Calculated properties

filled skutterudite BaOs$_4$Sb$_{12}$ was studied in r²SCAN, where its volume-normalized absorption cross section of a small nanosphere in water (400–700 nm) equals 5.7 μm²/μm³ and its volume-normalized absorption cross section of a small nanosphere in water (700–1350 nm) equals 2.4 μm²/μm³.
cubic V$_6$RhGe (Pm$\bar{3}$, #200) was studied in r²SCAN, where its volume-normalized absorption cross section of a small nanosphere in water (400–700 nm) equals 11 μm²/μm³ and its volume-normalized absorption cross section of a small nanosphere in water (700–1350 nm) equals 2.5 μm²/μm³.
Ba2Pt4In3 (Cmce) was studied in r²SCAN, where its volume-normalized absorption cross section of a small nanosphere in water (400–700 nm) equals 20 μm²/μm³ and its volume-normalized absorption cross section of a small nanosphere in water (700–1350 nm) equals 5.8 μm²/μm³.
monoclinic La$_6$PtSe$_5$ (C2/m, #12) was studied in r²SCAN+rVV10, where its volume-normalized absorption cross section of a small nanosphere in water (400–700 nm) equals 21 μm²/μm³ and its volume-normalized absorption cross section of a small nanosphere in water (700–1350 nm) equals 14 μm²/μm³.
tetragonal VRh$_4$Pt$_4$ (I4/mmm, #139) was studied in r²SCAN, where its volume-normalized absorption cross section of a small nanosphere in water (400–700 nm) equals 7.1 μm²/μm³ and its volume-normalized absorption cross section of a small nanosphere in water (700–1350 nm) equals 1.7 μm²/μm³.
Within r²SCAN, rhombohedral YScPd$_4$Sn$_2$ (R$\bar{3}$m, #166) is found to have a volume-normalized absorption cross section of a small nanosphere in water (400–700 nm) of 21 μm²/μm³ and a volume-normalized absorption cross section of a small nanosphere in water (700–1350 nm) of 6.5 μm²/μm³.
Within r²SCAN, tetragonal LaPtGeSi$_2$ (I4mm, #107) is found to have a volume-normalized absorption cross section of a small nanosphere in water (400–700 nm) of 11 μm²/μm³ and a volume-normalized absorption cross section of a small nanosphere in water (700–1350 nm) of 4.7 μm²/μm³.
Within r²SCAN, La2PtGe2 (C2/m) is found to have a volume-normalized absorption cross section of a small nanosphere in water (400–700 nm) of 15 μm²/μm³ and a volume-normalized absorption cross section of a small nanosphere in water (700–1350 nm) of 5.6 μm²/μm³.